Simulation summary

Formula & Space group & System & Method & Remark & Volume [Å³ per atom] \\
\hline
WAu$_{5}$ & P2/m & - & HSE06 & doubtful: the cells may be in different spin or electronic states, so their differences needn't come from the stated change & 17 \\
ZnSc$_{2}$InN & P4/mmm & - & rev-vdW-DF2 & - & 17 \\
In2Ga2N3Sb & Amm2 & - & r²SCAN & - & 17 \\
La$_{2}$CuSi & Fm-3m & - & BLYP & - & 27 \\
SnGe4 & R3m & -1.6% uniaxial strain along [0001] & HSE06 & - & 25 \\
Hf4Nb4ZnIn & Cmmm & - & HSE12s & - & 20 \\
MnZn$_{3}$N & P4/mmm & - & HSE06 & doubtful & 14 \\
PtCoSi & P4/nmm & - & PBEsol & - & 12 \\